Compound & Case & Functional & Remark & Result \\
\hline
bare ZrN(100) & ordered monolayer of the amine C4H11N (R-NH2 → RNH2*, R = butyl) & r2SCAN+rVV10 on rev-vdW-DF2 geometries & not checked against measurements; a small difference, which magnifies errors & reaction energy per additional molecule as coverage goes from 3.18 to 3.82 nm⁻² (negative if favourable) -0.8 eV; reaction energy per additional molecule as coverage goes from 3.82 to 4.77 nm⁻² (negative if favourable) -1.0 eV \\
adsorbate-free Ag(111) surface & ordered monolayer of the carboxylic acid C7H6O2 (R-COOH → RCOO* + ½ H2, R = phenyl) & r2SCAN+rVV10 on rev-vdW-DF2 geometries & not checked against measurements; a small difference, which magnifies errors & reaction energy per additional molecule as coverage goes from 3.47 to 3.97 nm⁻² (negative if favourable) -1.4 eV; reaction energy per additional molecule as coverage goes from 3.97 to 4.63 nm⁻² (negative if favourable) -1.6 eV \\